Computed values

monoclinic HfO2 in P21/c, C on O's site, on the O site with 3 Hf neighbours at a mean 2.08 Å, net spin 1 μB at charge +3 and 0 μB at charge +2 / HSE06 (remark: it has rearranged away from the named sites; one charge is never the lowest (negative U); the spin is unsure; such barriers missed their lab check, and real ones can be far lower) / classical electron capture barrier at charge +3 from the configuration coordinate diagram: 0.77 eV / Eb (Marcus), electron capture, q = +3: 0.54 eV
diamond cubic silicon, single vacancy complexed with an oxygen interstitial defect, net spin 1 μB at charge +1 and 0 μB at charge 0 / DD-r2SCAN (remark: a lower electronic state was found; such barriers missed their lab check, and real ones can be far lower) / hole capture barrier Eb (classical, CCD, initial charge state q = 0): 0.08 eV
4H-silicon carbide, silicon divacancy, on the hexagonal site of Si and the quasi-cubic site of Si, net spin 6 μB at charge -2 and 5 μB at charge -3, in a metastable form at charge -2 and -3 / DD-r2SCAN (remark: the same atoms are lower as another defect; the pair isn't bound at some charges; from an extrapolated curve; such barriers missed their lab check, and real ones can be far lower) / classical electron capture barrier at charge -2 from the configuration coordinate diagram: 0.08 eV
beta-silicon nitride, vacancy on the nitrogen sublattice, on the N site with 3 Si neighbours at a mean 1.73 Å, net spin 1 μB at charge +2 and 0 μB at charge +1 / r²SCAN (remark: one charge is never the lowest (negative U); one charge would lose its carrier to a band; such barriers missed their lab check, and real ones can be far lower) / hole capture barrier Eb (classical, CCD, initial charge state q = +1): 0.65 eV
α-quartz silica in P3_221, #154, carbon interstitial defect, net spin 0 μB at charge +2 and 1 μB at charge +1 / r²SCAN (remark: the same atoms are lower as another defect; a lower electronic state was found; one charge is never the lowest (negative U); the carrier changes its orbital on the way; one vibration describes it poorly; such barriers missed their lab check, and real ones can be far lower) / hole capture barrier Eb (classical, CCD, initial charge state q = +1): 0.60 eV / Marcus barrier height for hole trapping at the defect with charge +1: 0.06 eV
wurtzite gallium nitride in P6_3mc, #186, indium incorporated on the gallium sublattice complexed with a vacancy on the nitrogen sublattice, net spin 0 μB at charge +1 and 1 μB at charge 0 / HSE06 (remark: such barriers missed their lab check, and real ones can be far lower) / classical electron capture barrier at charge +1 from the configuration coordinate diagram: 0.10 eV / hole capture barrier Eb (classical, CCD, initial charge state q = 0): 2.47 eV